Calculated properties

| formula | system | method | remark | result |
|---|---|---|---|---|
| clean germanium-terminated silicon (001) surface, 2×1 | reaction SiHCl3(g) → SiHCl2* + Cl* (dissociative adsorption; the two halves go to the two atoms of one dimer) at whichever two nearby dimer atoms give the lowest path (bare Ge and bare Ge), 2.36 nm² slab cell | transition-state theory on rev-vdW-DF2//r2SCAN+rVV10 | r2SCAN+rVV10 missed its lab check on barriers | log10 of the rate constant in s⁻¹ from the adsorbed state at 800 °C 9.9; log10 of the rate constant in s⁻¹ from the adsorbed state at 1000 °C 10.2 |
| Si(111) whose top-layer Si atoms each carry one H | etch step (*Si)Ge(OH)3 → *Si(OH) + Ge(OH)2(g) (Ge(OH)2 leaving), lateral cell area of 1.15 nm² | transition-state theory on ωB97M-V//r2SCAN+rVV10 with a CCSD(T) cluster correction | r2SCAN+rVV10 missed its lab check on barriers | lg(k/s⁻¹) for passage over the barrier at 25 °C -8.3; lg(k/s⁻¹) for passage over the barrier at 250 °C 0.6; lg(k/s⁻¹) for passage over the barrier at 600 °C 5.3 |
| α-cristobalite SiO2(101) with 4.9 single silanols per nm² | reaction O-Ru(EtCp)* + N2H4 → O-Ru(NHNH2)* + EtCpH (co-reactant's ligand exchange; following O-H* + Ru(EtCp)(dmpd) → O-Ru(EtCp)* + Hdmpd; the grafted Ru is bonded to one O and one OH of the surface; dmpd = 2,4-dimethylpentadienyl), 1.63 nm² cell | transition-state theory on RPBE//r2SCAN+rVV10 | r2SCAN+rVV10 missed its lab check on barriers; a spin crossing wasn't calculated; the products lie above the transition state; the reference surface relaxed to a lower form | log10 of the rate constant in s⁻¹ from the adsorbed state at 100 °C -10.5; log10 of the rate constant in s⁻¹ from the adsorbed state at 200 °C -5.7; log10 of the rate constant in s⁻¹ from the adsorbed state at 300 °C -2.6; log10 of the rate constant in s⁻¹ from the adsorbed state at 400 °C -0.4 |
| hexagonal wurtzite ZnO(0001) surface hydroxylated with 5.6 bridge-bonded OH per nm² | reaction O-GaMe2* + H2O → O-GaMe(OH)* + CH4 (co-reactant's ligand exchange; following O-H* + GaMe3 → O-GaMe2* + CH4; the grafted Ga is bonded to one O and one OH of the surface), 1.08 nm² slab cell | transition-state theory on RPBE//r2SCAN+rVV10 | r2SCAN+rVV10 missed its lab check on barriers; the barrier may be largely the molecule's release from another site; the polar slab has an unscreened field | log10 of the rate constant in s⁻¹ from the adsorbed state at 400 °C 4.5 |
| adsorbate-free Rh(111) | reaction N2H4 → NHNH2* + H* (dissociative adsorption), 0.99 nm² slab cell | transition-state theory on rev-vdW-DF2//r2SCAN+rVV10 | r2SCAN+rVV10 missed its lab check on barriers; its electronic state is in doubt; r2SCAN+rVV10's magnetism here may be an artefact | log10 of the rate constant in s⁻¹ from the adsorbed state at 100 °C 4.4; log10 of the rate constant in s⁻¹ from the adsorbed state at 200 °C 6.2; log10 of the rate constant in s⁻¹ from the adsorbed state at 300 °C 7.4; log10 of the rate constant in s⁻¹ from the adsorbed state at 400 °C 8.2 |
| hydroxylated α-Al2O3(0001) surface (15.3 bridging OH nm⁻²) | reaction O-AlMe(OiPr)* + O3 → O-Al(OiPr)(OOOMe)* (oxidant's insertion; following O-H* + AlMe2(OiPr) → O-AlMe(OiPr)* + CH4; the grafted Al is bonded to one O and one OH of the surface), 1.37 nm² slab cell | transition-state theory on RPBE//r2SCAN+rVV10 | not checked against measurements; a barrierless path may exist; a higher saddle may lie on the way; a lower path may exist; its electronic state is in doubt; one determinant describes ozone poorly; the saddle covers only a later part of the step; the saddle may be that of another motion | base-10 logarithm of the rate constant (s⁻¹) at 100 °C, with the start of the path as the reference state 10.7; base-10 logarithm of the rate constant (s⁻¹) at 200 °C, with the start of the path as the reference state 11.0; base-10 logarithm of the rate constant (s⁻¹) at 300 °C, with the start of the path as the reference state 11.2; base-10 logarithm of the rate constant (s⁻¹) at 400 °C, with the start of the path as the reference state 11.4 |
| β-phase Si3N4 (0001) surface functionalized with NH2 at 6.0 groups/nm² and NH at 6.0 groups/nm² | etch step (*N)2SiF2 + HF(g) + iPrOH(g) → (*N)SiF3 + *NH + CH3(CH(CH3)(OH))(g) (HF breaking the Si-N back bond, with iPrOH as the proton's relay; once the site has reacted with 1 HF; the site also has a dative bond to *NH2), periodic slab with a lateral area of 1.50 nm² | transition-state theory on r2SCAN+rVV10 | this method missed its lab check on barriers; a lower adsorbed state, with the proton already passed, may exist; a lower path may exist | log10 of the rate constant in s⁻¹ for reaction from the adsorbed state at 25 °C -9.9; log10 of the rate constant in s⁻¹ for reaction from the adsorbed state at 250 °C -0.3; log10 of the rate constant in s⁻¹ for reaction from the adsorbed state at 600 °C 4.9 |